First-principles data

* CH3CHCH2 adsorbed on Mo(321): detailed balance with unit sticking on RPBE//rev-vdW-DF2 (remark: the same calculation in rev-vdW-DF2 missed its lab check on binding energies) log10 of the desorption rate constant in s⁻¹ (200 °C) 8.4, log10 of the desorption rate constant in s⁻¹ (300 °C) 9.9, log10 of the desorption rate constant in s⁻¹ (400 °C) 11.0
* CH3CH(CH3)CH3/Al3Sc(111) with mixed Al/Sc termination: detailed balance with unit sticking on rev-vdW-DF2 (remark: this method missed its lab check on binding energies) log10 of the desorption rate constant in s⁻¹ (200 °C) 11.0, log10 of the desorption rate constant in s⁻¹ (300 °C) 11.7, log10 of the desorption rate constant in s⁻¹ (400 °C) 12.1
* SiF4 adsorbed on Si-terminated ZrSi2(021) (axes c < a < b): detailed balance with unit sticking on r²SCAN+rVV10//rev-vdW-DF2 (remark: the same calculation in rev-vdW-DF2 missed its lab check on binding energies) log10 of the desorption rate constant in s⁻¹ (200 °C) 12.7, log10 of the desorption rate constant in s⁻¹ (300 °C) 12.9, log10 of the desorption rate constant in s⁻¹ (400 °C) 13.1
* CH2CCH2/RhAl(110) with mixed Al/Rh termination: detailed balance with unit sticking on r²SCAN+rVV10//rev-vdW-DF2 (remark: the same calculation in rev-vdW-DF2 missed its lab check on binding energies) log10 of the desorption rate constant in s⁻¹ (200 °C) -0.9, log10 of the desorption rate constant in s⁻¹ (300 °C) 2.3, log10 of the desorption rate constant in s⁻¹ (400 °C) 4.5
* WI4_ads on tungsten (110): detailed balance with unit sticking on RPBE//rev-vdW-DF2 (remark: the same calculation in rev-vdW-DF2 missed its lab check on binding energies; some starts fell apart, so it may be short-lived) log10 of the desorption rate constant in s⁻¹ (200 °C) -31.7, log10 of the desorption rate constant in s⁻¹ (300 °C) -23.0, log10 of the desorption rate constant in s⁻¹ (400 °C) -16.9
* Sc(acac)3 adsorbed on Sc/Si-terminated ScSi(010) (axes c < a < b), acac: acetylacetonate: detailed balance with unit sticking on r²SCAN+rVV10//rev-vdW-DF2 (remark: the same calculation in rev-vdW-DF2 missed its lab check on binding energies; the program warned about an electronic state) log10 of the desorption rate constant in s⁻¹ (200 °C) -38.0, log10 of the desorption rate constant in s⁻¹ (300 °C) -27.4, log10 of the desorption rate constant in s⁻¹ (400 °C) -20.1
* CH3CH(CH3)CH2CH(CH3)CH3_ads on ruthenium (0001): detailed balance with unit sticking on r²SCAN+rVV10//rev-vdW-DF2 (remark: the same calculation in rev-vdW-DF2 missed its lab check on binding energies) log10 of the desorption rate constant in s⁻¹ (200 °C) 5.9, log10 of the desorption rate constant in s⁻¹ (300 °C) 7.7, log10 of the desorption rate constant in s⁻¹ (400 °C) 8.9
* TiBr4–TiSi2(131) adsorption system (Strukturbericht C54 substrate, Si/Ti termination, Miller indices in the a < b < c setting): detailed balance with unit sticking on r²SCAN+rVV10//rev-vdW-DF2 (remark: the same calculation in rev-vdW-DF2 missed its lab check on binding energies; some starts fell apart, so it may be short-lived) log10 of the desorption rate constant in s⁻¹ (200 °C) -22.0, log10 of the desorption rate constant in s⁻¹ (300 °C) -15.2, log10 of the desorption rate constant in s⁻¹ (400 °C) -10.4
* H2O(ads) on Si-terminated WSi2(112), tetragonal phase: detailed balance with unit sticking on optB88-vdW//rev-vdW-DF2 (remark: the same calculation in rev-vdW-DF2 missed its lab check on binding energies) log10 of the desorption rate constant in s⁻¹ (200 °C) 11.3, log10 of the desorption rate constant in s⁻¹ (300 °C) 11.9, log10 of the desorption rate constant in s⁻¹ (400 °C) 12.3
* CH3CCH adsorbed on Ir(111): detailed balance with unit sticking on RPBE//rev-vdW-DF2 (remark: the same calculation in rev-vdW-DF2 missed its lab check on binding energies) log10 of the desorption rate constant in s⁻¹ (200 °C) -3.9, log10 of the desorption rate constant in s⁻¹ (300 °C) -0.2, log10 of the desorption rate constant in s⁻¹ (400 °C) 2.4
* NHNH adsorbed on (10-11)-oriented ε-TaN terminated by nitrogen atoms: detailed balance with unit sticking on RPBE//rev-vdW-DF2 (remark: the same calculation in rev-vdW-DF2 missed its lab check on binding energies) log10 of the desorption rate constant in s⁻¹ (200 °C) -19.8, log10 of the desorption rate constant in s⁻¹ (300 °C) -13.3, log10 of the desorption rate constant in s⁻¹ (400 °C) -8.8
* CH2CCO_ads on rhodium (111): detailed balance with unit sticking on r²SCAN+rVV10//rev-vdW-DF2 (remark: the same calculation in rev-vdW-DF2 missed its lab check on binding energies; the slab's lower magnetic state isn't used) log10 of the desorption rate constant in s⁻¹ (200 °C) -18.2, log10 of the desorption rate constant in s⁻¹ (300 °C) -11.9, log10 of the desorption rate constant in s⁻¹ (400 °C) -7.5
* Mo(N(CH3)2)4 adsorbed on Si-terminated hexagonal MoSi2(10-11): detailed balance with unit sticking on r²SCAN+rVV10//rev-vdW-DF2 (remark: the same calculation in rev-vdW-DF2 missed its lab check on binding energies) log10 of the desorption rate constant in s⁻¹ (200 °C) -5.9, log10 of the desorption rate constant in s⁻¹ (300 °C) -0.8, log10 of the desorption rate constant in s⁻¹ (400 °C) 2.7
* CoF2/CoSi(100) with mixed Co/Si termination: detailed balance with unit sticking on optB88-vdW//rev-vdW-DF2 (remark: the same calculation in rev-vdW-DF2 missed its lab check on binding energies; some starts fell apart, so it may be short-lived) log10 of the desorption rate constant in s⁻¹ (200 °C) -14.7, log10 of the desorption rate constant in s⁻¹ (300 °C) -9.1, log10 of the desorption rate constant in s⁻¹ (400 °C) -5.2
* surface-bound CH3CCH on silicon-terminated NbSi2(10-12): detailed balance with unit sticking on rev-vdW-DF2 (remark: this method missed its lab check on binding energies) log10 of the desorption rate constant in s⁻¹ (200 °C) -8.7, log10 of the desorption rate constant in s⁻¹ (300 °C) -4.1, log10 of the desorption rate constant in s⁻¹ (400 °C) -0.9
* Al(hfac)(CH3)2 adsorbed on Cu(111), hfac: hexafluoroacetylacetonate: detailed balance with unit sticking on optB88-vdW//rev-vdW-DF2 (remark: the same calculation in rev-vdW-DF2 missed its lab check on binding energies) log10 of the desorption rate constant in s⁻¹ (200 °C) 9.4, log10 of the desorption rate constant in s⁻¹ (300 °C) 10.7, log10 of the desorption rate constant in s⁻¹ (400 °C) 11.7